First-principles data

Y2FeC2 in C2/m by PBEsol => density of states within about 0.2 eV of the Fermi level 0.612 states/eV per atom, spin polarisation near the Fermi level 10.35 %, shear modulus (Hill average) 57.55 GPa, Young's modulus (Hill average) 148.2 GPa, largest spin moment on one atom 0.591 μB, Poisson's ratio (Hill average) 0.288
Mg<sub>2</sub>Rh<sub>3</sub>Si(010) surface in Cmmm, 12.7 Å film by r2SCAN+SOC => density of states within about 0.2 eV of the Fermi level 0.329 states/eV per atom
HgZn<sub>3</sub>STe<sub>3</sub>(11-20) surface in P3m1, 10.6 Å film by BEEF-vdW => calculated band gap 1.1 eV
InGaZnO4 in R3m, Fe substituting for Ga, 1 in 7 by AM05 => net spin moment of the cell 5 μB, largest spin moment on one atom 3.909 μB
Sr<sub>3</sub>Pd<sub>6</sub>Bi<sub>2</sub>Sb in P-3m1, neutral Sb<sub>Bi</sub>, 36-atom cell by HSE12s => density of states within about 0.4 eV of the Fermi level 0.272 states/eV per atom
TaMoS<sub>3</sub>Se in Cm, 2D sheet, 3 layers by r2SCAN+D3(BJ) => cleavage energy 0.5 J/m2
Mo<sub>2</sub>RhNi in Pmmm by LDA => calculated band gap 0.0 eV
CoCu<sub>3</sub>Al(110) surface in I4mm, 7.5 Å film by PBEsol => mean distance to the nearest neighbour 2.426 Å, distance between the film's outermost nuclei 6.183 Å, shortest distance between two atoms 2.369 Å
Ru<sub>3</sub>CoAgAl<sub>5</sub> in Cm by r2SCAN => density of states within about 0.4 eV of the Fermi level 0.360 states/eV per atom, spin polarisation near the Fermi level -20.04 %, largest spin moment on one atom 2.060 μB
NiB in Cmcm, neutral B vacancy, 24-atom cell, B-rich by PBEsol => formation energy 0.2 eV
MgVCo<sub>2</sub> in P4/mmm by r2SCAN+rVV10 (remark: doubtful: it includes the strain energy of another functional's geometry) => formation energy 0.0 eV/atom
SrCaF<sub>2</sub>(10-10) surface in R-3m, 11.8 Å film by r2SCAN => surface energy 0.6 J/m2
Sr2SiO4 in Fddd by MACE-MPA-0 (machine-learned potential) => bulk modulus 84 GPa
GaSn2As in I-42d by HSE06 => volume 29 Å³/atom
Co<sub>2</sub>Ge in P4/nmm by r2SCAN => density of states within about 0.2 eV of the Fermi level 0.700 states/eV per atom, spin polarisation near the Fermi level -34.98 %, largest spin moment on one atom 1.458 μB
rutile GeO<sub>2</sub> in P4<sub>2</sub>/mnm, P<sub>Ge</sub>, 1 in 16 by LDA => substitution energy 1.4 eV